Q: What does DFT-PBEsol give for Sr6SnSiNF (space group F-43m)?
A: The atomic volume is 27 Å³ per atom.

Q: What does DFT (LDA) give for F1 La1 Se1 (space group P-6m2)?
A: The atomic volume is 20 Å³ per atom.